Calculated properties

formula & space group & system & theory & remark & result \\
\hline
mitrofanovite Pt3Te4 & R-3m & Co substituting for Pt (next to 3 Pt and 3 Te), 1 in 12 & PBEsol & - & D(E) averaged from about 0.4 eV below to about 0.4 eV above E$_{F}$ 0.392 states/eV per atom \\
Y2IrPd3Ga4 & P-4m2 & Pt substituting for Ir, 1 in 4 & rMGGAC & - & D(E) averaged from about 0.4 eV below to about 0.4 eV above E$_{F}$ 0.516 states/eV per atom \\
In$_{2}$Sn$_{2}$BiSb (indium tin bismuth antimonide) & #6 & - & HSE06 & - & D(E) averaged from about 0.4 eV below to about 0.4 eV above E$_{F}$ 0.349 states/eV per atom \\
Ti$_{3}$VAl$_{2}$C$_{2}$ (titanium vanadium aluminum carbide) & #164 & substitutional boron impurity at the carbon site (B$_\text{C}$) (site 2 of 3), 8.33% B substitution & r²SCAN & - & D(E) averaged from about 0.4 eV below to about 0.4 eV above E$_{F}$ 0.425 states/eV per atom \\
α-titanium & - & - & HSEsol & - & D(E) averaged from about 0.4 eV below to about 0.4 eV above E$_{F}$ 0.672 states/eV per atom \\
intermetallic Ba$_{2}$Au$_{5}$Ag$_{5}$ & #47 & - & HSE06 & - & D(E) averaged from about 0.4 eV below to about 0.4 eV above E$_{F}$ 0.337 states/eV per atom \\
C54 TiSi2 & Fddd & Fe substituting for Ti, 1 in 12 & r²SCAN & - & D(E) averaged from about 0.4 eV below to about 0.4 eV above E$_{F}$ 0.339 states/eV per atom \\
γ-pentaniobium trisilicide & - & substitutional manganese impurity at the silicon site (Mn$_\text{Si}$), 1 in every 12 substituted & HSE06 & - & D(E) averaged from about 0.4 eV below to about 0.4 eV above E$_{F}$ 0.517 states/eV per atom \\
β-magnesium silver antimonide & - & - & OFR2 & - & D(E) averaged from about 0.4 eV below to about 0.4 eV above E$_{F}$ 0.160 states/eV per atom \\
ordered Hf$_{0.75}$Zr$_{0.25}$Co & #166 & neutral hafnium vacancy (V$_\text{Hf}$) (site 2 of 2), 32-atom simulation cell & r2SCAN+rVV10 & - & D(E) averaged from about 0.4 eV below to about 0.4 eV above E$_{F}$ 0.424 states/eV per atom; spin polarization near E$_{F}$ 58.33 %; cell spin magnetic moment 12.99 μB; largest on-site spin moment 1.421 μB \\
YAgAl & P3m1 & Mg substituting for Ag, 1 in 18 & r²SCAN & - & D(E) averaged from about 0.4 eV below to about 0.4 eV above E$_{F}$ 0.513 states/eV per atom \\
NbW3S3Se5 & Pm & - & vdW-DF2 & - & D(E) averaged from about 0.4 eV below to about 0.4 eV above E$_{F}$ 0.266 states/eV per atom \\
2H-NbSe2 & P63/mmc & - & LDA & - & D(E) averaged from about 0.4 eV below to about 0.4 eV above E$_{F}$ 0.741 states/eV per atom \\
V7W6 & R-3m & - & HSE06 & - & D(E) averaged from about 0.4 eV below to about 0.4 eV above E$_{F}$ 0.552 states/eV per atom \\
TaMo3 & P4/mmm & - & optB88-vdW & - & D(E) averaged from about 0.4 eV below to about 0.4 eV above E$_{F}$ 0.559 states/eV per atom \\
WSi4C5 & R3m & Nb substituting for W, 1 in 4 & optB88-vdW & - & D(E) averaged from about 0.4 eV below to about 0.4 eV above E$_{F}$ 0.217 states/eV per atom \\
Y$_{2}$Pd$_{6}$B (yttrium palladium boride) & #123 & neutral palladium vacancy (V$_\text{Pd}$) (13-fold site), 36-atom simulation cell & PBEsol & - & D(E) averaged from about 0.4 eV below to about 0.4 eV above E$_{F}$ 0.353 states/eV per atom \\
TaWMo$_{2}$Se$_{8}$ (tantalum tungsten molybdenum selenide) & #8 & - & HSE06 & - & D(E) averaged from about 0.4 eV below to about 0.4 eV above E$_{F}$ 0.232 states/eV per atom \\
intermetallic Sr$_{3}$Pt$_{4}$Zn$_{4}$ & #71 & - & HSE12s & doubtful & D(E) averaged from about 0.4 eV below to about 0.4 eV above E$_{F}$ 0.283 states/eV per atom \\
VMo$_{4}$Ge$_{3}$ (vanadium molybdenum germanide) & #15 & neutral germanium vacancy (Vac$_\text{Ge}$) (next to 2 Ge and 8 Mo), 32-atom simulation cell & PBEsol & - & D(E) averaged from about 0.4 eV below to about 0.4 eV above E$_{F}$ 0.695 states/eV per atom \\
intermetallic Pd$_{4}$Au$_{4}$Bi & #12 & - & HISS & - & D(E) averaged from about 0.4 eV below to about 0.4 eV above E$_{F}$ 0.269 states/eV per atom \\
Zr3Ti2Ir3 & P63/mcm & Fe substituting for Ir, 16.7% Fe & HSE06 & - & D(E) averaged from about 0.4 eV below to about 0.4 eV above E$_{F}$ 0.707 states/eV per atom \\
V3Se2S2 & Cm & - & r²SCAN & - & D(E) averaged from about 0.4 eV below to about 0.4 eV above E$_{F}$ 0.414 states/eV per atom; spin polarization near E$_{F}$ 36.10 %; largest on-site spin moment 2.036 μB; mixing energy relative to V$_{3}$Se$_{4}$ and V$_{3}$S$_{4}$ in the C2/m structure 10.85 meV atom⁻¹ \\
La4InGe & P21/m & K substituting for La (next to 2 Ge and 1 In), 1 in 16 & HSEsol & - & D(E) averaged from about 0.4 eV below to about 0.4 eV above E$_{F}$ 0.798 states/eV per atom \\
ZrSiP2 & Pm & Sn substituting for Si, 25% Sn & HISS & - & D(E) averaged from about 0.4 eV below to about 0.4 eV above E$_{F}$ 0.039 states/eV per atom \\
Ca3Au9Sn2 & C2/m & Sc substituting for Ca (18-fold site), 1 in 6 & r²SCAN & - & D(E) averaged from about 0.4 eV below to about 0.4 eV above E$_{F}$ 0.374 states/eV per atom \\
intermetallic YAu$_{3}$Ga$_{2}$ & #12 & - & mBEEF & - & D(E) averaged from about 0.4 eV below to about 0.4 eV above E$_{F}$ 0.332 states/eV per atom \\
CuGe$_{2}$As$_{3}$ & #8 & substitutional sulfur impurity at the arsenic site (S$_\text{As}$) (next to 2 Cu and 2 Ge), 1 in every 15 substituted & r²SCAN & - & D(E) averaged from about 0.4 eV below to about 0.4 eV above E$_{F}$ 0.171 states/eV per atom \\
Ti$_{2}$WTa$_{2}$C$_{5}$ (titanium tungsten tantalum carbide) & #166 & - & PBEsol & - & D(E) averaged from about 0.4 eV below to about 0.4 eV above E$_{F}$ 0.322 states/eV per atom \\
HfNi$_{2}$Si$_{2}$ (hafnium nickel silicide) & #139 & substitutional tungsten impurity at the hafnium site (W$_\text{Hf}$), 1 in every 9 substituted & HSE12s & - & D(E) averaged from about 0.4 eV below to about 0.4 eV above E$_{F}$ 0.317 states/eV per atom \\
Zr$_{3}$Ti$_{3}$GeSi$_{2}$ & #157 & - & optPBE-vdW & - & D(E) averaged from about 0.4 eV below to about 0.4 eV above E$_{F}$ 0.816 states/eV per atom \\
intermetallic Ni$_{5}$GaBi & #123 & neutral bismuth on the nickel site (Bi$_\text{Ni}$) (12-fold site), 28-atom simulation cell & r2SCAN+rVV10 & - & D(E) averaged from about 0.4 eV below to about 0.4 eV above E$_{F}$ 0.549 states/eV per atom \\